DFT results

TbCl2F (C2/c) was studied in r²SCAN, where its rms displacement along one axis at 0 K (Tb) equals 0.033 Å, its rms displacement along one axis at 0 K (Cl) equals 0.057 Å and its rms displacement along one axis at 0 K (F) equals 0.068 Å.
ordered Rb$_{0.875}$Na$_{0.125}$Si (Pa$\bar{3}$) was studied in r²SCAN, where its rms displacement along one axis at 0 K (Rb) equals 0.062 Å, its rms displacement along one axis at 0 K (Na) equals 0.075 Å and its rms displacement along one axis at 0 K (Si) equals 0.064 Å.
Within r2SCAN+rVV10, MgAl$_2$Se$_4$ (I$\bar{4}$2m) is found to have a rms displacement along one axis at 0 K (Mg) of 0.060 Å, a rms displacement along one axis at 0 K (Al) of 0.053 Å and a rms displacement along one axis at 0 K (Se) of 0.045 Å.
Within r²SCAN, Ir$_5$Sn$_7$ (I4mm) is found to have a rms displacement along one axis at 0 K (Ir) of 0.030 Å and a rms displacement along one axis at 0 K (Sn) of 0.034 Å.
Within r²SCAN, Ti$_2$Ni$_2$GeSb (I$\bar{4}$2d) is found to have a rms displacement along one axis at 0 K (Ti) of 0.042 Å, a rms displacement along one axis at 0 K (Ni) of 0.040 Å, a rms displacement along one axis at 0 K (Ge) of 0.038 Å and a rms displacement along one axis at 0 K (Sb) of 0.032 Å.
Cr4AlB6 (Cmmm) was studied in r²SCAN, where its rms displacement along one axis at 0 K (Cr) equals 0.035 Å, its rms displacement along one axis at 0 K (Al) equals 0.047 Å and its rms displacement along one axis at 0 K (B) equals 0.051 Å.
Within r2SCAN+rVV10, Lu(OH)$_2$Cl (P2$_1$/m) is found to have a rms displacement along one axis at 0 K (Lu) of 0.031 Å, a rms displacement along one axis at 0 K (O) of 0.056 Å, a rms displacement along one axis at 0 K (H) of 0.137 Å and a rms displacement along one axis at 0 K (Cl) of 0.055 Å.
Within r²SCAN, Cu$_2$MgSnSe$_4$ (copper magnesium tin selenide) (I$\bar{4}$) is found to have a rms displacement along one axis at 0 K (Cu) of 0.055 Å, a rms displacement along one axis at 0 K (Mg) of 0.061 Å, a rms displacement along one axis at 0 K (Sn) of 0.039 Å and a rms displacement along one axis at 0 K (Se) of 0.044 Å.
Within r²SCAN, Ga2O(PO4) (P-1) is found to have a rms displacement along one axis at 0 K (Ga) of 0.040 Å, a rms displacement along one axis at 0 K (P) of 0.038 Å and a rms displacement along one axis at 0 K (O) of 0.054 Å.
CsCl-type YbIn was studied in r²SCAN, where its rms displacement along one axis at 0 K (Yb) equals 0.040 Å and its rms displacement along one axis at 0 K (In) equals 0.044 Å.
MgZnSeS (P3m1) was studied in r²SCAN, where its rms displacement along one axis at 0 K (Mg) equals 0.059 Å, its rms displacement along one axis at 0 K (Zn) equals 0.050 Å, its rms displacement along one axis at 0 K (Se) equals 0.045 Å and its rms displacement along one axis at 0 K (S) equals 0.052 Å.
Sr$_3$SiO$_5$ (strontium oxyorthosilicate) (P4/ncc) was studied in r²SCAN, where its rms displacement along one axis at 0 K (Sr) equals 0.041 Å, its rms displacement along one axis at 0 K (Si) equals 0.041 Å and its rms displacement along one axis at 0 K (O) equals 0.063 Å.